DFT results

- (100) ordered Hf₀.₅Ti₀.₅O₂ surface (Pmn2₁), slab thickness = 5.8 Å: DFT-PBEsol computed min. direct gap 4.179 eV
- ordered Sb₂Se₁.₅Te₁.₅ (Pm): HSE06@PBE (remark: doubtful: the step to a band edge, which was taken from another method's bands, may not hold here) computed electronic band gap 0.23 eV; vs observed: Sb2Se1.5Te1.5 (alloy): optical gap 0.09 eV (optical properties)